Computed values

When K3NaW2O8 in C2/c is calculated with r²SCAN shifted to the HSE06 gap, the photon energy hν at the 1 per micron onset of direct absorption is 6.63 eV, the calculated optical absorption onset relative to Eg is 0.08 eV, the photon energy hν at the 10 per micron onset of direct absorption is 6.73 eV, the absorption coefficient at 589 nm from direct transitions is 0.00 per μm and the theoretical maximum power conversion efficiency of a 0.5 μm thick solar cell from direct absorption is 0.0 %.
When Zr₂(AsO₄)₂(SO₄) in Cc, No. 9 is calculated with r²SCAN shifted to the HSE06 gap, the photon energy hν at the 1 per micron onset of direct absorption is 6.62 eV, the calculated optical absorption onset relative to Eg is 0.12 eV, the photon energy hν at the 10 per micron onset of direct absorption is 6.78 eV, the absorption coefficient at 589 nm from direct transitions is 0.00 per μm and the theoretical maximum power conversion efficiency of a 0.5 μm thick solar cell from direct absorption is 0.0 %.